First-principles data

Compound; Space group; Case; Method; Remark; Result
tetragonal Cs2ZnSnSe4; #121; -; GAM; -; volume per atom 35.9 Å3/atom
hexagonal YbPdPb(10-10) surface; #189; 6.8 Å film; r2SCAN; doubtful; D(E) averaged from about 0.2 eV below to about 0.2 eV above E_F 3.752 states/eV per atom